DFT results

We ran r2SCAN+rVV10 on CsRb₂VTe₄ [Cmc2₁, orthorhombic] and found that its magnetic moment per atom is 0.00 μ_B/atom.

We ran r2SCAN on Li4Si2H [C2/m] and found that its intrinsic resistivity at 300 K is 17.9 μΩ cm.